Computed values

When P trapped at a vacancy of Si in cubic Ni3Si (trinickel silicide) (Pm-3m) (P coordinated by 12 Ni, vacancy formation energy included, P referenced to P2 gas and removed Si to elemental Si) is calculated with PBEsol on rescaled r²SCAN geometries (remark: not checked against measurements), the dissolution energy neglecting zero-point vibrations is -0.53 eV and the ΔE_sol (with r2SCAN ZPE correction) is -0.52 eV.
When Zr on Nb's site in NbN (P-6m2) is calculated with optB86b-vdW on r²SCAN geometries (remark: not checked against measurements), the heat of solution of zirconium (references: bulk Zr and bulk Nb) is -0.35 eV.
When Zn on N's site in MoN (Pnma) (rich limits set by the pure elements or spontaneous vacancies, ignoring other compounds) is calculated with PBEsol on r²SCAN geometries (remark: not checked against measurements; the perfect host can distort, which makes this less sure), the solution energy of Zn under Mo-rich conditions, relative to bulk Zn is 4.01 eV and the solution energy of Zn under N-rich conditions, relative to bulk Zn is 5.08 eV.
When a-SiO2 with one OH per six Si and one extra Ir atom (charge state +2, E_F at midgap, averaged over the lowest-energy site of each cell) is calculated with DFT-r2SCAN (remark: not checked against measurements; the glass is a bond-switching model), the solution energy referenced to bulk Ir is 6.99 eV and the solution energy with a gas-phase Ir atom as reference is -0.11 eV.
We ran r²SCAN+rVV10 on rescaled r²SCAN geometries on N trapped at a vacancy of Nb in NbC (Fm-3m) (N next to 5 Nb, host C displaced off the lattice sites, including the vacancy's formation, N taken from NH3 with release of H2, removed Nb referred to the pure element) (remark: not checked against measurements; the defect's cell may have distorted, which slightly raises its energy) and found that its dissolution energy neglecting zero-point vibrations is 5.52 eV and its ΔE_sol (with r2SCAN ZPE correction) is 5.08 eV.
When an extra W atom in amorphous LaAlO3 (charge +5, Fermi level at mid-gap, mean over cells' lowest sites) is calculated with DFT-r2SCAN (remark: not checked against measurements; a learned potential made the glass), the solution energy referenced to bulk W is 1.82 eV and the solution energy with a gas-phase W atom as reference is -6.10 eV.
When Re on the Ni site in orthorhombic Ni2Si (dinickel silicide) (Pnma) (most stable of the symmetry-inequivalent sites, chemical-potential limits from the pure elements or the onset of spontaneous vacancies, other compounds neglected) is calculated with optB86b-vdW on r²SCAN geometries (remark: not checked against measurements), the solution energy of Re under Ni-rich conditions, relative to bulk Re is 1.03 eV and the solution energy of Re under Si-rich conditions, relative to bulk Re is 0.23 eV.
When Sc at a substitutional site in cubic Nb (niobium) (Im-3m) is calculated with RPBE on r²SCAN geometries (remark: not checked against measurements), the solution energy of Sc relative to bulk Sc is 0.61 eV.
We ran PBEsol on r²SCAN geometries on Be on Pd's site in Pd2Si (P-62m) (the lowest of the inequivalent sites) (remark: not checked against measurements) and found that its heat of solution of beryllium (references: bulk Be and bulk Pd) is 1.13 eV.
When Sn on the Nb site in trigonal Nb2N (diniobium nitride) (P-31m) is calculated with PBEsol on r²SCAN geometries (remark: not checked against measurements), the heat of solution of tin (references: bulk Sn and bulk Nb) is 3.13 eV.
When Ag on C's site in Ti3SiC2 (P63/mmc) is calculated with optB86b-vdW on r²SCAN geometries (remark: not checked against measurements), the dissolution energy of Ag with bulk Ag and diamond as reference states is 6.44 eV.
When Au on Si's site in RhSi (Pnma) is calculated with PBEsol on r²SCAN geometries (remark: not checked against measurements), the heat of solution of gold (references: bulk Au and bulk Si) is 3.37 eV.
We ran r²SCAN+rVV10 on rescaled r²SCAN geometries on I trapped at a vacancy in cubic Pt (platinum) (Fm-3m) (vacancy creation plus I insertion from an I2 gas reservoir, I–Pt coordination number 12) (remark: not checked against measurements; run without spin, though r2SCAN would give the crystal moments) and found that its dissolution energy neglecting zero-point vibrations is 2.35 eV and its ΔE_sol (with r2SCAN ZPE correction) is 2.36 eV.
When one Ne atom in vitreous SnO2 (lowest-energy solute site in one amorphous cell, centred 1.88 Å from the nearest atom of the solute-free host, minimum solute–host separation r(Ne–O) = 2.38 Å) is calculated with rev-vdW-DF2 on r²SCAN+rVV10 geometries (remark: not checked against measurements; a learned potential made the glass), the energy of solution from the gas phase (negative if energetically favourable) is 0.87 eV.
When Pt at a substitutional site in hexagonal Os (osmium) (P63/mmc) is calculated with optB86b-vdW on r²SCAN geometries (remark: not checked against measurements), the solution energy of Pt relative to bulk Pt is 0.47 eV.
We ran PBEsol on r²SCAN geometries on a Cr interstitial in cubic WN (tungsten mononitride) (Pm-3m) (remark: not checked against measurements) and found that its solution energy of Cr relative to bulk Cr is -0.54 eV.
We ran DFT-r2SCAN on an extra Au atom in amorphous HfO2 (charge +2, Fermi level at mid-gap, mean over cells' lowest sites) (remark: not checked against measurements; a learned potential made the glass; the glass settled further in some cells) and found that its solution energy referenced to bulk Au is 3.82 eV and its solution energy with a gas-phase Au atom as reference is 0.40 eV.
We ran r²SCAN on r²SCAN+rVV10 geometries on one He atom in Si52N56H16 model of Si-rich a-SiN:H with 13% hydrogen content (lowest-energy solute site in one amorphous cell, centred 2.15 Å from the nearest atom of the solute-free host, minimum solute–host separation r(He–H) = 2.19 Å) (remark: not checked against measurements; the glass is a bond-switching model) and found that its energy of solution from the gas phase (negative if energetically favourable) is 0.05 eV.
We ran optB86b-vdW on r²SCAN geometries on Ti on the Al site in cubic AlSc (Pm-3m) (remark: not checked against measurements) and found that its heat of solution of titanium (references: bulk Ti and bulk Al) is 0.58 eV.
When an extra Ti atom in amorphous HfO2 (charge +2, Fermi level at mid-gap, mean over cells' lowest sites) is calculated with DFT-r2SCAN (remark: not checked against measurements; a learned potential made the glass; an electronic state is unsure; the glass settled further in some cells), the solution energy referenced to bulk Ti is -1.92 eV and the solution energy with a gas-phase Ti atom as reference is -6.57 eV.
We ran DFT-r2SCAN on B trapped at a vacancy of Mo in orthorhombic Mo2C (dimolybdenum carbide) (Pbcn) (1 C and 4 Mo around B, counting Mo vacancy formation relative to pure Mo, B chemical potential set by its α-rhombohedral phase) (remark: not checked against measurements) and found that its dissolution energy neglecting zero-point vibrations is 2.35 eV.
We ran optB86b-vdW on r²SCAN geometries on Sn on Al's site in OsAl (Pm-3m) (remark: not checked against measurements) and found that its heat of solution of tin (references: bulk Sn and bulk Al) is 1.93 eV.
We ran optB86b-vdW on r²SCAN geometries on Ca on the Si site in cubic CoSi2 (cobalt disilicide) (Fm-3m) (remark: not checked against measurements) and found that its heat of solution of calcium (references: bulk Ca and bulk Si) is 2.54 eV.
We ran DD-PBE0 on r²SCAN geometries on zinc interstitial in amorphous La2O3 (for q = 0, averaged over cells with only the lowest-energy site of each counted) (remark: not checked against measurements; a learned potential made the glass; charge or spin leaves the guest in some cells; the glass settled further in some cells) and found that its solution energy with a gas-phase Zn atom as reference is 0.16 eV.